Calculated properties

1. W4TaS8Se2 in #8: HSE06+D3(BJ) theoretical electronic band gap 0.0 eV
2. In5GaSe3S3 in P3m1: rVV10 ΔHf -0.6 eV per atom
3. TaMoRh3Co3 in P-6m2, neutral H interstitial, 24-atom cell: hybrid DFT (HSE06) spin polarization near the Fermi level -22.76 %, total magnetic moment per cell 14.47 Bohr magnetons, maximum atom-resolved spin moment 1.861 Bohr magnetons
4. Ni3CdCs4F12 in #166, Al(Ni) (site 1 of 2), on 1 of 6 sublattice sites: DFT (PBEsol) total magnetic moment per cell 9 Bohr magnetons, maximum atom-resolved spin moment 1.645 Bohr magnetons
5. In4AlAs5 in Cm, neutral Al-on-In antisite (site 1 of 2), 30-atom cell, from the pure elements: PET-OMat-S (machine-learned potential) energy of formation -0.4 eV
6. CaCrP2O7 in P-1: DSH (remark: not the ground state) theoretical widest band gap in the vicinity of the Fermi level 6.792 eV, theoretical HOMO-LUMO energy gap ΔEHL 6.792 eV, maximum atom-resolved spin moment 3.385 Bohr magnetons
7. CaAl2O4 in P21/m, Pt substituting for Al (site 2 of 2), 6.25% Pt: EV93 total magnetic moment per cell 0.999 Bohr magnetons, maximum atom-resolved spin moment 0.586 Bohr magnetons
8. NaAuO2 in Cmcm, (100) surface, 7.2 Å film: hybrid DFT (HSE06) theoretical electronic band gap 2.6 eV
9. Hf2CSe MAX phase: rev-vdW-DF2 (remark: doubtful: it includes the strain energy of another functional's geometry) ΔHf -1.3 eV per atom
10. SnSc6MgN8 in #111, Nb(Sn), on 1 of 4 sublattice sites: PET-OMat-S (machine-learned potential) substitution energy E_sub -2.9 eV
11. coloradoite (mercury telluride), As(Te), with 3.7% arsenic: DFT (r2SCAN) (remark: doubtful: the k-mesh, or the interpolation on it, may be too coarse) a-axis lattice constant 6.554 angstrom, atomic volume change ΔΩ/Ω0 -0.858 %
12. GaRu2W(110) surface in #123, 4.2-Å-thick slab: TM (remark: doubtful: it includes the strain energy of another functional's geometry) γ_surf 2.7 J/m2
13. Al3CuRh4 in #47, Pt(Rh) (next to 8 Al and 6 Rh), on 1 of 16 sublattice sites: DFT (r2SCAN) substitution energy E_sub 0.0 eV
14. Sn5Co2La4 in #12: SCAN+rVV10 DOS near EF (about ±0.4 eV) 0.701 states/eV per atom
15. Zn3Pt2Sc in #191, Hf(Sc), on 1 of 6 sublattice sites: hybrid DFT (HSE06) DOS near EF (about ±0.4 eV) 0.398 states/eV per atom
16. ilmenite nickel titanate in #148, Sc(Ti), on 1 of 8 sublattice sites: DFT (PBEsol) (remark: not the ground state) total magnetic moment per cell 15 Bohr magnetons, maximum atom-resolved spin moment 1.485 Bohr magnetons
17. NiMgO3 in #148: MS2 (remark: doubtful: it includes the strain energy of another functional's geometry) ΔHf -1.7 eV per atom
18. In2Au2Ni3(0001) surface in #166, 13.3-Å-thick slab: WC DOS near EF (about ±0.2 eV) 0.542 states/eV per atom
19. TaNb2Ge6 in C222, (001) surface, 20.2 Å film: DFT (r2SCAN) vacuum work function 4.3 eV
20. Pb7S2Se5 in C2/m, neutral Se vacancy (site 1 of 3), 42-atom cell: DFT (r2SCAN) theoretical widest band gap in the vicinity of the Fermi level 0.421 eV, theoretical HOMO-LUMO energy gap ΔEHL 0.421 eV
21. VNb8 in #139, neutral Vac(Nb) (8-fold site), 27-site supercell: DFT (r2SCAN) DOS near EF (about ±0.4 eV) 1.304 states/eV per atom
22. hcp nickel, Ir(Ni), on 1 of 36 sublattice sites: DFT-LDA DOS near EF (about ±0.4 eV) 1.709 states/eV per atom, spin polarization near the Fermi level -58.33 %, maximum atom-resolved spin moment 0.648 Bohr magnetons
23. Co2ScYMg3 in #12: DFT (PBEsol) ΔHf -0.1 eV per atom
24. HfTiS2Se2 in P2/m: DFT-LDA DOS near EF (about ±0.4 eV) 0.234 states/eV per atom